Task: estimate the GGA-PBEsol result for tetragonal BaAl2Cd2 [I4/mmm].
Answer: wavenumber of the lowest-lying optical phonon at the Brillouin zone centre (negative if imaginary) 53.15 1/cm

Q: What does GGA-PBEsol give for hexagonal-diamond Ge?
A: The wavenumber of the lowest-lying optical phonon at the Brillouin zone centre (negative if imaginary) is 50.28 1/cm.